First-principles data

Ge4TeS3 [Pm-3m]
functional: PET-MAD-S 1.6 (machine-learned potential)
remark: doubtful: the cell and its end members may not have kept one structure
energy of mixing from GeS and GeTe in the Fm-3m structure: 78.24 meV/atom